Task: estimate the TM result for Nb5Se4 [I4/m].
Answer: density of states within about 0.4 eV of the Fermi level 0.548 states/eV per atom

Q: What does DFT-PBEsol give for the (100) surface of VBiO3 [Pnma] (5.6 Å film)?
A: The calculated band gap is 0.00 eV.

Task: estimate the DFT-PBEsol result for V2RuSi2 [P4/mbm].
Answer: density of states within about 0.4 eV of the Fermi level 0.964 states/eV per atom

Q: What does DFT (r2SCAN) give for a (11-20)-oriented surface of AuCuSn2 [R-3] (3.7 Å thick film)?
A: The mean distance to the nearest neighbour is 2.612 Å, the distance between the film's outermost nuclei is 2.360 Å and the shortest distance between two atoms is 2.563 Å.

Q: What does DFT-PBEsol give for neutral Co_Sr in melilite Sr2CoGe2O7 (48 atoms per supercell)?
A: The net spin moment of the cell is 15 μB and the largest spin moment on one atom is 2.454 μB.

Q: What does OFR2 give for neutral V_Te (site 2 of 4) in NbW3Se4Te4 [Pm] (24 atoms per supercell)?
A: The density of states within about 0.4 eV of the Fermi level is 0.435 states/eV per atom.

Task: estimate the DFT-PBEsol result for ordered Cd0.6Zn0.4Se0.4Te0.6 [Imm2].
Answer: electron effective mass 0.06 electron masses

Task: estimate the DFT-PBEsol result for neutral Zn_Se (site 2 of 3) in ordered ZnS0.5Se0.5 [P1] (36 atoms per supercell) (remark: doubtful: the moment doesn't fit the electron count, so bands are partly filled on this k-mesh).
Answer: net spin moment of the cell 1.875 μB and largest spin moment on one atom 0.212 μB

Task: estimate the DFT (r2SCAN) result for a (100)-oriented film of BaPtAuBi2 (≈10-Å-thick layer with the outermost Bi substituted by P, indices in the ordered crystal's lattice basis).
Answer: density of states within about 0.2 eV of the Fermi level 0.386 states/eV per atom

Q: What does hybrid DFT (HSE06) give for Ir_Si in cubic CaSiO3 perovskite (sublattice concentration 1/7)?
A: The calculated widest gap near the Fermi level is 2.774 eV, the calculated gap between filled and empty levels is 1.424 eV, the net spin moment of the cell is 1 μB and the largest spin moment on one atom is 0.633 μB.

Task: estimate the vdW-DF3-opt1 result for Ag4SnSb [P4/mmm] (remark: doubtful: it includes the strain energy of another functional's geometry).
Answer: formation energy 0.07 eV per atom

Q: What does rVV10 give for a 2D form of ordered W0.4Mo0.6Se2 [Cm] (1-layer)?
A: The calculated smallest direct gap is 1.414 eV.
In the lab, bulk W0.4Mo0.6Se2 (alloy, P63/mmc) shows a smallest direct gap of 1.55 eV (single crystal, 300 K, A exciton transition energy, exciton binding not added, piezoreflectance).

Task: estimate the PBEsol+DMFT result for neutral Ag_i in Ag3CuF8 [R-3m] (24 atoms per supercell).
Answer: largest lasting moment of a d shell in the paramagnet 0.858 μB and largest instantaneous moment of a d shell 0.970 μB

Task: estimate the hybrid DFT (HSE06) result for the (010) surface of NaHgSe [C2/m] (5.4 Å film).
Answer: calculated smallest direct gap 2.816 eV

Q: What does TM give for Y_La (14-fold site) in La3Ir2 [R-3] (sublattice concentration 1/18) (remark: doubtful: it includes the strain energy of another functional's geometry)?
A: The substitution energy is -0.27 eV.

Q: What does DFT-PBEsol give for a (001)-oriented film of ScAs (approximately 14 Å thick, with Lu on the outermost Sc sites)?
A: The density of states within about 0.2 eV of the Fermi level is 0.138 states/eV per atom.

Q: What does DFT (r2SCAN) give for As_Se (site 2 of 3) in TiMoSe3Te [P3m1] (sublattice concentration 1/12) (remark: doubtful: it includes the strain energy of another functional's geometry)?
A: The substitution energy is 1.33 eV.

Q: What does DFT-PBEsol give for a (001)-oriented surface of ErCoSi2 [Cmcm] (3.9 Å thick film)?
A: The surface energy is 1.71 J/m².

Task: estimate the DFT-PBEsol result for In3Ga2P4As [Cm].
Answer: calculated widest gap near the Fermi level 0.617 eV and calculated gap between filled and empty levels 0.617 eV

Q: What does optB88-vdW give for Rh_Ta (14-fold site) in Ta2Se [P4/nmm] (sublattice concentration 1/16)?
A: The density of states within about 0.4 eV of the Fermi level is 0.645 states/eV per atom.

Q: What does DFT (r2SCAN) give for Sn3GeSi2 [Cm]?
A: The lattice constant a is 14.15 Å, the lattice constant b is 4.251 Å and the lattice constant c is 6.057 Å.

Q: What does DFT (r2SCAN) give for Mn substituting for Ru in NaBa3Ru2O9 [P63/mmc] (1 in 4) (remark: not the ground state)?
A: The lattice constant a is 5.838 Å, the lattice constant c is 14.41 Å, the mean distance from the doped site to its 6 nearest neighbours is 1.903 Å and the change in volume per atom is -1.549 %.

Q: What does DFT-PBEsol give for neutral V_Ga (site 1 of 3) in Y2RuPt3Ga4 [P-4m2] (30-atom host supercell, chemical potentials taken from the elemental phases)?
A: The formation energy is 1.68 eV.

Task: estimate the r2SCAN+SOC result for a (101)-oriented surface of LaSc5Zn4 [P4/mmm] (6.5 Å thick film) (remark: doubtful: it includes the strain energy of another functional's geometry).
Answer: surface energy 1.44 J/m²